DFT results

| Compound | Symmetry | Case | Method | Remark | Result |
|---|---|---|---|---|---|
| adsorbed Si2Cl6 on Si-terminated TaSi2(10-12) | - | - | RPBE//rev-vdW-DF2 | the same calculation in rev-vdW-DF2 missed its lab check | adsorption energy ΔE_ads (exothermic negative) 0.42 eV; ΔEf (vs. HCl(g), SiH4(g), H2(g)) -3.60 eV |
| hydrogenated a-SiCN containing 39 atom % H (Si36N22C28H54 supercell) | - | one CO molecule, at one cell's bottleneck, in a ring of 12 Si, 5 C and 7 N atoms, centred 1.38 Å from the nearest atom of the undisturbed glass, closest contact C to H 2.02 Å, at the transition state | r²SCAN+rVV10 | the glass is a bond-switching model; for the intact gas, which may also react with the glass | atoms-in-molecules (AIM) net molecular charge -0.05 e; molecular bond length d 1.139 Å; maximum host-atom displacement 1.18 Å; glass-network distortion energy ΔE_dist 0.69 eV |
| splitting of the germanium–hydrogen bond of Ge(SiH3)F2–H (a cluster mimicking SiGe) by solvent water | - | 3 further explicit waters, in pure water, an alternative to the lowest path found, direct path with no adduct | r²SCAN-D4/SMD//B3LYP-D4 | this method missed its lab check; ωB97M-V's barriers for Ge and SiGe are far above those from measured etch rates | ΔG‡(25 °C, largest rise from reactants or any earlier minimum) 94.8 kJ mol⁻¹ |
| Ru(C2H5)(CO)2* dissociation into Ru(C2H5)(CO)* and CO* on Ru(10-11) | - | - | RPBE//rev-vdW-DF2 | this method puts whole depositions too far uphill | reaction energy with each species adsorbed separately -0.21 eV |
| vacant O site with F introduced at the defect near the boundary between Al2O3 and (001)-oriented Si | - | 0.2 Å into the amorphous Al2O3 from interface 1, the upper (001) face of Si against Al2O3 | DFT-HSE06 | one site in one model; not checked against measurements | binding energy of F relative to a free F atom (positive if bound), charge state 0 before and after binding 3.59 eV; fluorine binding energy referenced to the free atom for a Fermi level at the silicon valence band edge (positive when bound) 4.67 eV; F binding energy with respect to the isolated atom, Fermi energy at the centre of the Si band gap (positive if binding is favourable) 4.11 eV; E_bind (isolated F atom reference, EF = E_CBM(Si), > 0 if bound) 4.33 eV |
| Fe on Mo's site beside a vacancy of S in free-standing monolayer 2H-MoS2 | - | - | rev-vdW-DF2 | such values missed their lab check | transition level ε(0/1−) measured from the VBM 1.42 eV; transition level ε(0/1−) measured down from the CBM 0.31 eV; vacuum-aligned ε(0/-1) -4.74 eV; transition level ε(1−/2−) measured from the VBM 2.92 eV; transition level ε(1−/2−) measured down from the CBM -1.19 eV; vacuum-aligned ε(-1/-2) -3.24 eV |
| interstitial oxygen in amorphous indium gallium oxide (In:Ga = 2:1) | - | at a site where it rests at charge 0 as a peroxide ion, with O bonded to Ga at 2.14 Å, In at 2.24 Å, In at 2.44 Å, and O bonded to Ga at 2.05 Å, In at 2.23 Å, In at 2.40 Å, In at 2.63 Å, Fermi level at the conduction band minimum, against ½O2 | DD-PBE0 | a learned potential made the glass; not checked against measurements, and a related check on crystals missed; a single hole may be bound too weakly; one site in one model | E_form, charge state -1 0.03 eV |
| splitting of surface-bound Si2Cl6 into 2 surface-bound SiCl3 fragments on silicon-terminated NbSi2(10-12) | - | - | r²SCAN+rVV10//rev-vdW-DF2 | the same calculation in rev-vdW-DF2 missed its lab check; the path may rise further; only an estimate, as no saddle converged | Ea from the adsorbed reactant 0.32 eV; transition-state energy referenced to the vapour-phase reactant -0.22 eV |
| h-BN | P63/mmc | La replacing B (La_B) | r²SCAN+rVV10 | this charge state isn't settled | Bader charge of the La atom in charge state +2 2.02 e; Bader charge of the La atom in charge state -2 1.50 e |
| bare Ir(111) surface | - | surface Ir atom (bonded to 9 Ir, and to C and Mg of the adsorbate; 0.1 Å above the adsorbate-free surface's top heavy atom) beside intact adsorbed MgCp2, coverage 0.98 per nm² | PBEsol ΔSCF on r²SCAN+rVV10 geometries | its lab check passed, but had no case like this; partly dissociated, with a bond stretched by over 18% | EB(Ir 4f7/2) (EF = 0, calibrated to one experimental line) 60.54 eV; XPS chemical shift of Ir 4f7/2 from the substrate component -0.27 eV |
| tetragonal intermetallic Al3Zr | I4/mmm | vacancy-mediated Al self-diffusion jump, 2.83 Å jump with fractional vector -0.5, -0.5, 0, from the 4c Al site to an equivalent one, D023 structure | LAK + a wind-force scattering model | the same calculation in r2SCAN missed its lab check; the calculated sign isn't robust; its sign is often wrong in transition metals | electromigration wind-force coefficient K, Z*_wind × ρ, with j parallel to the jump vector (negative = force in the direction of electron flow) -10 μΩ cm |
| pristine W(110) | - | reaction Mo(CO)6 → Mo(CO)6* (between the inhibitors) at a full inhibitor layer of butyl(dimethylamino)dimethylsilane (bound by SiMe2(nBu)(NMe2) → SiC8H20N* + ½ H2; 2.0 per nm²), 1.48 nm² cell, gas at 10 Pa | transition-state theory on r²SCAN+rVV10 | not checked against measurements; from a constrained structure, not a true saddle; the inhibitors move aside, over an unknown barrier; the top may be a constrained point on the way into the layer; with estimated vibrations | Arrhenius activation energy at 250 °C, relative to the adsorbed state 1.54 eV; log10 of the frequency factor for reaction of the adsorbed molecule in s⁻¹ at 250 °C 10.4; log10 of the rate constant from the adsorbed state in s⁻¹ at 250 °C -4.5; log kb (base 10, backward reaction, s⁻¹) at 250 °C -32.2; log10 of the reactive sticking coefficient at 250 °C -16.5 |
| amorphous InGaZnO4 (a-InGaZnO4) | - | O atom (bonded to 2 In, 1 Ga and 1 Zn; 3.27 Å from the defect) at an O vacancy holding one H (charge +1; as H on metal; the missing O was bonded to 1 Ga and 3 Zn; nearest metals Zn at 1.8 Å, Zn at 1.9 Å, Zn at 2.6 Å, Ga at 3.0 Å and In at 3.4 Å) | LAK on r²SCAN geometries | such values missed their lab check; a learned potential made the glass | ¹⁷O NMR quadrupolar coupling parameter C_Q 2.67 MHz |
| first intermediate in the aqueous cleavage of the Si-Si bond of SiH-Si under the dimer of a nine-atom cage cut from Si(100) and capped with H (a cluster model of silicon) by OH⁻ | - | 3 further explicit waters, etchant at 1 mol/L, associative path; at this point: adduct | B3LYP-D4/C-PCM | - | Si–Si distance to the leaving group 2.354 Å; interatomic distance between Si and O in the new bond 1.864 Å; angle θ between the newly formed bond and the bond to the leaving group (LG) 92 deg |
| [MoO2Cl2(OH)]²⁻ dissolved in water | - | trigonal bipyramidal, doublet | B3LYP-D4/C-PCM with no outer waters | - | shortest Mo–Cl bond distance 2.497 Å; longest bonded Mo–Cl distance 2.519 Å; bond length R(Mo–O_oxo) 1.754 Å; r(Mo-OH) 1.993 Å |
| a-SiN:H ([H] = 20 at.%, cell composition Si44N62H26) | - | one N2 molecule | r²SCAN on r²SCAN+rVV10 geometries | not checked against measurements; the glass is a bond-switching model; for the intact gas, which may also react with the glass | median permeation barrier over 5 cells (highest point on the lowest-barrier path through the glass, relative to the free gas) 3.22 eV; migration barrier from the lowest-energy site to the highest saddle point on the most favorable path through the glass, median across 5 simulation cells 2.49 eV |
| polar o-phase (Pca21) ZrO2 (010) film with 6 layers of metal ions and vacuum on both sides | - | polar axis c, with 3 H2O taken up on each face per 27 Å² cell | one-shot HSE06 on r²SCAN+rVV10 orbitals and geometries | the same calculation in r2SCAN+rVV10 missed its lab check | surface energy per unit area (mean of both faces, relative to the crystal and free H2O at 0 K) -0.32 J m-2; adsorption energy per H2O relative to the bare film (negative if favorable) -1.155 eV |
| monoclinic HfO2 | P21/c | Se on O's site, in its lowest form at each charge | DD-r²SCAN | not checked against measurements | ΔV_rel (q = +2, EF = EV) 8.5 Å³; Ω_rel for q = +2 with EF at the conduction-band minimum 11.0 Å³; strain derivative of the defect formation energy, dE_f/dε, for biaxial tension in the (001) plane, q = +2, EF at the VBM -268 meV/%; dE_f/dε (uniaxial stress ∥ [100], tensile ε > 0, q = +2, EF = E_VBM) -27 meV/% |
| thermal ALD of CuAl2 on Al-terminated θ-CuAl2(001) from Cu(hfac)2, then Al(CH3)3 | - | doses: 10 Pa for 2 s then 100 Pa for 10 s, with 5 s purges, hfac: hexafluoroacetylacetonate | a mean-field microkinetic model on RPBE//rev-vdW-DF2 (worse than guessing on published processes) | this model missed its lab check; the precursor already loosens a ligand as it lands; the model has no sink for the precursor's carbon, so any that stays limits growth; saturation is unsure, as dense layers rebuild the surface; no growth of CuAl2, with solid C favoured; that may be false, as this functional puts deposition too far uphill; the co-reactant alone keeps depositing its own metal | net Al atom uptake per ALD cycle at 300 °C 0.00 atoms/nm²; net Cu atom uptake per ALD cycle at 300 °C 0.00 atoms/nm² |
| ZnO (zinc oxide) | - | Ni replacing Zn (Ni_Zn), charge +1, spin 3/2, about C3v symmetry, nucleus: Zn with 4 O at 1.96 to 2.03 Å, 3.22 Å from the atom with the most spin, mean of 3 alike | PBEsol on HSE06 geometries | - | eQV_zz/h (⁶⁷Zn) 10.1 MHz; net spin within the atom's Voronoi cell 0.009 electrons |
| 3R-InSe | - | F interstitial (F_i), in the growth that favours it most, with chemical potentials relative to the elements of -3.59 eV for F | r²SCAN+rVV10 with HSE06 band edges | a lower state may be missing; not checked against measurements | formation energy at the VBM for charge state -1 0.98 eV; formation energy with the Fermi level at midgap 0.41 eV |
| heavily tantalum-doped In2O3 (Ia-3) with 6.25% indium-site substitution (1.9×10²¹ cm⁻³) | - | periodic array of neutral dopants, site beside 6 O, at the undoped r2SCAN lattice, site symmetry 2, no spin-orbit coupling | HSE06 on r²SCAN geometries | not checked against measurements; another form is close in energy, and other methods may prefer it | Fermi level position above the conduction band edge of the undoped host in the rigid-band approximation (RBA) at the same electron count 2.359 eV; rigid-band density of states at the Fermi level of the undoped host at the same electron concentration 3.6e+21 per eV per cm³ |
| gas-phase reaction Nb(SiH3)F4 → NbF4 + SiH3 | - | - | a collision-limit estimate on CCSD(T)//PBE0-D3(BJ) | not checked against measurements | log10 of the upper-bound first-order rate constant (s⁻¹) in the high-pressure limit at 200 °C -2.0; log10 of the upper-bound first-order rate constant (s⁻¹) in the high-pressure limit at 300 °C 1.4; log10 of the upper-bound first-order rate constant (s⁻¹) in the high-pressure limit at 400 °C 3.7 |
| non-crystalline Al2O3 | - | reaction Al-O + H2S → Al-SH + H-O of one molecule with one Al-O bond, at one 1.77 Å bond picked for a low transition state, with the attacked Al bonded to 4 O, and the leaving O to 3 Al at angles of 91° and 138° to the bond | r²SCAN+rVV10 | a learned potential made the glass | ZPVE contribution to the reactant-complex energy (w.r.t. the infinitely separated molecule and glass) 0.13 eV |